Calculated properties

| crystal | space group | case | theory | remark | result |
|---|---|---|---|---|---|
| Sb in place of one Si atom 2.1 Å below the Ru/Si-terminated CsCl-type RuSi(110) surface | - | - | r²SCAN+rVV10 on rescaled rev-vdW-DF2 geometries | the same calculation in rev-vdW-DF2 missed its lab check on pure metals | substitutional incorporation energy (Sb source: gaseous SbH3 minus 3/2 H2, Si sink: crystalline Si) 1.28 eV; ΔE_seg (this site minus the equivalent site at 4.2 Å depth) -0.10 eV |
| polar orthorhombic ZrO2 (space group 29) with cation-site Gd at 6.25% and compensating O vacancies on 1.56% of the O sublattice | - | film orientation (001), biaxial strain -1%, one Zr30Gd2O63 SQS, switching path: uniform, via tetragonal | r²SCAN+rVV10 | this method missed its lab check; real films switch at far lower fields | intrinsic coercive field from the maximum slope of the switching path, forward 7.2 MV/cm; intrinsic E_c from the steepest slope of the path (backward) 5.3 MV/cm |
| clean rutile-SnO2(110) slab | - | Mo atom (in ClMoO2; bonded to 2 O and Cl, and to 3 O of the surface) of the adsorbed product of the step MoO2Cl2 → MoO2Cl* + Cl*, 0.78 nm⁻² coverage | r²SCAN ΔSCF on r²SCAN+rVV10 geometries | its lab check passed, but had no case like this; its calibration, in a metal, may not carry over; the product may have lower forms; less sure, as electrons probably drifted into a level that the hole pulls down; functionals disagree widely; less sure for a transition metal in a compound | Mo 3d5/2 binding energy (referenced to the vacuum level of the adsorbate-free surface, calibrated to one measured line) 238.97 eV |
| ring fragment cyclo[C(C(C)(CH3))CHCHC(CH2)CHCH] adsorbed on the Ru(10-11) facet | - | - | rev-vdW-DF2 | this method missed its lab check | reaction energy of formation from gaseous CH4 and gaseous H2 6.69 eV |
| O-substituted wurtzite Al0.75Sc0.25N (anion-site fraction 6.25%) with compensating cation vacancies (cation-site fraction 2.08%) | - | zero pressure, one Al35Sc12N45O3 SQS, single-domain state | r²SCAN | not checked against measurements | stress-form piezoelectric constant (e33) 1.97 C/m2; stress-form piezoelectric constant (e31) -0.64 C/m2; stress-form piezoelectric constant (e15) -0.25 C/m2; e31,f -1.56 C/m2 |
| short-circuited capacitor of tetragonal P4mm BaTiO3(001) with Ir-terminated IrAl(001) electrodes | - | 17-cation-layer film, TiO2 termination, CsCl-structured IrAl strained to the film lattice, abrupt monodomain model | HSE06 band edges on the r²SCAN+rVV10 line-up | this method missed its lab check; the electrode is strained by up to 6.2%; carriers spilled into the film in r2SCAN+rVV10, so barriers and fields reflect a pinned band edge, not the interface | n-type Schottky barrier with polarisation pointing away from the interface 0.66 eV; Schottky barrier for electrons Φ_Bn (P toward the contact) 0.13 eV; hole SBH at the interface on the tail side of the polarization vector 2.66 eV; E_F − E_V at the interface that the polarisation points towards 3.19 eV |
| atomic nitrogen on the Si-terminated (011) face of RhSi with the MnP structure (lattice axes b < a < c) | - | A = 1.58 nm² | rev-vdW-DF2 | the surface itself rearranges | work function at a coverage of 10.1 per nm² 5.57 eV; average Bader charge per adsorbate at a coverage of 10.1 nm⁻² -1.72 e |
| the Σ57 (558)[1-10] symmetric tilt grain boundary in bcc W | - | - | RPBE | the same calculation in r2SCAN missed its lab check | grain-boundary energy, γ_GB 2.037 J/m^2 |
| amorphous mixed oxide of indium, gallium and zinc in the atomic proportions 1:1:4 | - | O atom (bonded to 1 In, 1 Ga and 1 Zn; 3.95 Å from the defect) at interstitial H (charge -1; as a hydroxyl; nearest metals In at 2.4 Å, Zn at 2.5 Å, In at 2.6 Å, Zn at 2.6 Å and Ga at 3.5 Å) | r²SCAN | not checked against measurements; a learned potential made the glass; it may ionize in a larger cell; metals trap two of the electrons, and in HSE06 such forms are almost never as stable as charge +1; without the cell's charged background, about 0.2 eV higher per unit of positive charge; with the core hole its sign may differ | O 1s XPS binding energy shift (initial-state approximation) referenced to the mean of all O sites in the defect-free film -0.25 eV; initial-state oxygen 1s core-electron binding energy minus that of the same atom without the defect -0.01 eV |
| gaseous Si(NMe2)4 | - | name: tetrakis(dimethylamino)silane | r²SCAN-D4//ωB97X-D3(BJ) | not checked against measurements | first vertical ionization energy 6.87 eV; adiabatic ionisation potential (AIP) 6.76 eV |
| β-Si3N4(0001) surface with 6.0 NH2/nm² and 6.0 NH/nm² | - | reaction N-H* + Si(nPr)Cl3 → N-Si(nPr)Cl2* + HCl (first ligand exchange), surface supercell of 1.50 nm² | r²SCAN+rVV10 | not checked against measurements; other bonds change too | overall reaction energy, from separated reactants to separated products -0.16 eV; reaction energy ΔE, separated reactants → adsorbed products (before desorption) -1.21 eV; product desorption energy 1.05 eV |
| theta-Al2O3 | - | interstitial tungsten (W_i) diffusion, path: the lowest for long-range travel along one line, charge +2 | r²SCAN | a rival form or path lies close; the supercell may bias an open shell's anisotropy; it may have changed its form; not checked against measurements | E_m at -2% biaxial (001) in-plane strain 1.412 eV |
| clean Rh(111) surface | - | surface Rh atom (bonded to 9 Rh, and to In of the adsorbate; level with the adsorbate-free surface's top heavy atom; one of 3 alike) beside reacted InMe3 (split into CH3In (on Rh) and 2 × CH3 (on Rh)), 1.01 nm⁻² coverage | r²SCAN ΔSCF on r²SCAN+rVV10 geometries | its lab check passed, but had no case like this; other products may be lower | Rh 3d5/2 binding energy (referenced to the Fermi level, calibrated to one measured line) 306.85 eV; XPS chemical shift of Rh 3d5/2 from the substrate component -0.37 eV; initial-state contribution to the substrate-referenced rhodium 3d5/2 binding-energy shift -0.48 eV; ΔBE_final(Rh 3d5/2) vs. substrate peak 0.11 eV |
| solid-state GeH4 | - | P212121 molecular crystal, primitive cell of 4 formula units | rev-vdW-DF2 | this method missed its lab check on differences between like compounds; melting and decomposition are ignored; this functional's sublimation energies depend on the pseudopotentials | log₁₀(P_sat/Pa) at -175 °C 2.3; log₁₀(P_sat/Pa) at -125 °C 5.3; log₁₀(P_sat/Pa) at 25 °C 8.1; T_subl at p_sat = 1 Torr 97 K |
| gaseous Ru(Me-amd)(CO)2⁺ | - | cation of: dicarbonyl(N,N'-dimethylacetamidinato)ruthenium | ωB97M-V//ωB97X-D3(BJ) | a ground state's spin is unsure | spin degeneracy of the electronic ground state 1 |
| the reaction SiClF2* → SiF2* + Cl* on Si-terminated PtSi(011) (axes b < a < c) | - | - | r²SCAN+rVV10//rev-vdW-DF2 | the same calculation in rev-vdW-DF2 missed its lab check | activation energy from the adsorbed reactant 0.43 eV |
| neutral Na atom interacting with a neutral Mn atom in vacuum | - | lowest electronic state found, head-on collision, vs. center-of-mass energy | scalar-relativistic CCSD(T) | not checked against measurements | distance of closest approach r_0 at E = 1 eV 2.271 Å; distance of closest approach r_0 at E = 10 eV 1.451 Å; distance of closest approach r_0 at E = 30 eV 1.152 Å; distance of closest approach r_0 at E = 100 eV 0.864 Å; distance of closest approach r_0 at E = 300 eV 0.612 Å; distance of closest approach r_0 at E = 1000 eV 0.4136 Å |
| a-HfO2 (6.7 OH/nm²) | - | reaction O-H* + Hf(NMe2)4 → O-Hf(NMe2)3* + HNMe2 (Hf(NMe2)4 = tetrakis(dimethylamido)hafnium) at a full inhibitor layer of trimethoxy(propyl)silane (bound by Si(nPr)(OMe)3 + H* → SiC5H13O2* + CH4O; 2.5 per nm²), less one molecule per cell,, A = 1.19 nm², P = 10 Pa | transition-state theory on r²SCAN+rVV10 | not checked against measurements; from a constrained structure, not a true saddle; one patch of a glass that a learned potential made; the top may be a constrained point on the way into the layer; with estimated vibrations | Arrhenius activation energy of the reaction from the adsorbed state at 250 °C 0.82 eV; log10 of the frequency factor for reaction of the adsorbed molecule in s⁻¹ at 250 °C 7.5; log10 of the first-order rate constant for reaction of the adsorbed species, in s⁻¹, at 250 °C -0.4; log10(k_−1/s⁻¹) for the reverse step at 250 °C 6.4; log10 of the reactive uptake coefficient at 250 °C -11.6 |
| reaction 2 Co(acac)3(g) + 9 Al(N(CH3)2)3(g) → Co2Al9(s) + 6 CH3CHCH2(g) + 15 CH3NCH2(g) + 6 C2H4(g) + 12 HCN(g) + 12 CO(g) + 57/2 H2(g) | - | acac: acetylacetonate | RPBE//rev-vdW-DF2 | this method missed its lab check, putting depositions too far uphill | electronic energy of reaction 53.78 eV; Gibbs free energy change at 200 °C for gaseous reactants and products each at 1 bar -4.68 eV; Gibbs free energy change at 300 °C for gaseous reactants and products each at 1 bar -14.85 eV; Gibbs free energy change at 400 °C for gaseous reactants and products each at 1 bar -25.04 eV |
| zinc-blende InAs | F-43m | interstitial H, with the pure elements as reservoirs | r²SCAN+rVV10 with HSE06 band edges | not checked against measurements | formation energy with the Fermi level at midgap 0.71 eV; lowest-formation-energy charge state at midgap 1 e |
| (CH3)3CNH on Si-terminated tetragonal MoSi2(112) | - | - | rev-vdW-DF2 | - | shortest N-Si distance (adsorbate N, surface Si) 1.73 Å; d_max(C-C) within the adsorbate 1.54 Å; intramolecular C–N bond length of the adsorbed species 1.48 Å |
| amorphous mixed oxide of indium, gallium and zinc in the atomic proportions 2:1:2 | - | O vacancy (charge +1; the missing O was bonded to 2 In, 1 Ga and 1 Zn; nearest metals Zn at 1.9 Å, In at 2.2 Å, Ga at 2.4 Å, In at 2.6 Å and Zn at 3.1 Å) | LAK on r²SCAN geometries | not checked against measurements; a learned potential made the glass; it may ionize in a larger cell; this form is never the stable one in HSE06 | overall ESR hyperfine broadening from In, Ga and H nuclei (standard deviation σ) 56.3 mT; standard deviation of the complete electron paramagnetic resonance line shape from hyperfine coupling to all indium, gallium and hydrogen nuclei but the single largest contributor 31.2 mT; fractional spin participation ratio in a supercell of approximately 160 atoms 0.074 |
| C_3≡Si• defect near the interface of SiO2 on the polar faces of 4H-SiC | - | 0.8 Å into the 4H-SiC from interface 1, the Si face, (0001), of 4H-SiC against SiO2, total charge 0, reaction: Si-H + NH3 → Si-NH2 + H2 | r²SCAN | one path at one site in one model; the bonds that change differ from those named; not checked against measurements | total-energy change from initial to final state 0.13 eV |
| fragmentation of adsorbed SiCl3CH3 into CH3 and SiCl3 adspecies on Si-terminated t-WSi2(112) | - | - | RPBE//rev-vdW-DF2 | only an estimate, as no saddle converged | transition-state energy referenced to the vapor-phase reactant 2.34 eV |